Calculated properties

cubic GaSb, B substituting for Ga, charge-neutral | PBEsol | distance from B to Sb (the 4 nearest Sb): 2.36 Å
cubic AlSb, B substituting for Al, charge-neutral | PBEsol | distance from B to Sb (the 4 nearest Sb): 2.36 Å | stretching force constant between B and Sb (the 4 nearest Sb): 4.3 eV/Å²